r2SCAN with HSE06 band edges predicts that fluorine incorporated on the oxygen sublattice (FO) in Cd3SiO5 in P4/nmm (site 2c at 0.25 0.25 0.89) (remark: further charges may be stable; Its formation energy is below zero at every Fermi level, so either the crystal takes up this defect in bulk, or a competing phase that would limit it isn't listed) has an ε(1+/0) − E_v of 2.50 eV and an E_c − ε(1+/0) of 0.02 eV. hybrid DFT (HSE06) gives interstitial H in Ca5Bi3F in I4/mcm an ε(0/1-) − E_v of 0.00 eV and an E_c − ε(0/1-) of 0.42 eV. r2SCAN with HSE06 band edges predicts that a hydrogen interstitial defect (H_i) in benitoite-type BaSi4O9 has an ε(1+/1-) − E_v of 4.09 eV and an E_c − ε(1+/1-) of 2.10 eV. DD-RSH-CAM gives a hydrogen interstitial defect (H_i) in ilmenite-type ZnSnO3 an ε(1+/0) − E_v of 4.62 eV and an E_c − ε(1+/0) of 0.02 eV. hybrid DFT (HSE06) gives gallium on the magnesium site (GaMg) in MgGaF5 in C2221 an ε(1+/1-) − E_v of 6.97 eV and an E_c − ε(1+/1-) of 1.37 eV. hybrid DFT (HSE06) predicts that interstitial H in HfS2 in R-3m has an ε(1+/0) − E_v of 1.80 eV and an E_c − ε(1+/0) of 0.02 eV. hybrid DFT (HSE06) gives phosphorus incorporated on the silicon sublattice adjacent to fluorine incorporated on the oxygen sublattice (PSi–FO) in sinoite (Si2N2O) (remark: some electrons of F_O–P_Si(-4) may be the host's own; F_O–P_Si(-4) may not be converged) an ε(2-/4-) − E_v of 5.96 eV and an E_c − ε(2-/4-) of 0.64 eV. r2SCAN with HSE06 band edges predicts that oxygen incorporated on the nitrogen sublattice (ON) in β-SrCN2 in R-3m has an ε(1+/0) − E_v of 2.99 eV, an E_c − ε(1+/0) of 1.39 eV, an ε(0/1-) − E_v of 3.15 eV and an E_c − ε(0/1-) of 1.23 eV. DFT (r2SCAN) predicts that lanthanum incorporated on the calcium sublattice (LaCa) in CaF2 in Fm-3m has an ε(1+/0) − E_v of 7.37 eV. r2SCAN with HSE06 band edges gives Cu on Al's site in delafossite CuAlO2 in R-3m (remark: further charges may be stable) an ε(1-/2-) − E_v of 3.09 eV and an E_c − ε(1-/2-) of 0.40 eV. r2SCAN with HSE06 band edges gives a missing lanthanum atom (VLa) in low-temperature La2WO6 (site 4a at 0.24 0.05 0.17) (remark: further charges may be stable) an ε(3+/2+) − E_v of 0.69 eV, an E_c − ε(3+/2+) of 4.06 eV, an ε(2+/1+) − E_v of 0.95 eV, an E_c − ε(2+/1+) of 3.79 eV, an ε(1+/0) − E_v of 1.55 eV and an E_c − ε(1+/0) of 3.19 eV. r2SCAN with HSE06 band edges predicts that arsenic incorporated on the sulfur sublattice (AsS) in skutterudite Ge3Ir2S3 (site 18f at 0.05 0.6 0.1) has an ε(0/1-) − E_v of 0.01 eV and an E_c − ε(0/1-) of 1.58 eV.